crystal  system  method  remark  result
hydroxylated anatase TiO2(001), with 4.7 terminal OH per nm²  I atom (bonded to Hf, and to Ti of the surface; one of 3 alike) of intact adsorbed HfI4, coverage 0.78 per nm²  HSE06 ΔSCF on r2SCAN+rVV10 geometries  not checked against measurements; the real surface's full reconstruction is left out  I 3d5/2 core-electron binding energy shift (ΔCEBE) relative to I bound to Hf in an isolated HfI4 molecule -1.52 eV
hydroxylated (-111) face of monoclinic-phase ZrO2 bearing 4.5 bridging OH groups per square nanometer  I atom (bonded to Hf, and to Zr of the surface; accepting an H bond from O; one of 2 alike) of intact adsorbed HfI4, adsorbed at an areal density of 0.75/nm²  r2SCAN ΔSCF on r2SCAN+rVV10 geometries  not checked against measurements; a bond of the surface opens  I 3d5/2 core-electron binding energy shift (ΔCEBE) relative to I bound to Hf in an isolated HfI4 molecule -2.32 eV; I 3d5/2 binding-energy shift excluding final-state relaxation, relative to I bound to Hf in gaseous HfI4 -1.23 eV; screening contribution to the I 3d5/2 binding energy shift with respect to I bound to Hf in gaseous HfI4 -1.09 eV